Computed values

Task: estimate the r2SCAN+rVV10 result for a loss peak (mostly the O-H stretch of hydrogen-bonded OH bonded to Si) in the infrared difference spectrum (after less before, reacting groups only, field normal to the surface, 20 cm-1 line width) of the step O-Ru(C5H5)* + H2O → O-Ru(OH)* + CpH (earlier: RuCp2 binds at O-H and loses Cp as CpH) on Q³ α-cristobalite SiO2(101) surface (4.9 SiOH nm⁻²) (1.6 nm² cell) (remark: such values missed their lab check in r2SCAN+rVV10; the product may have lower forms).
Answer: harmonic wavenumber 3530 cm-1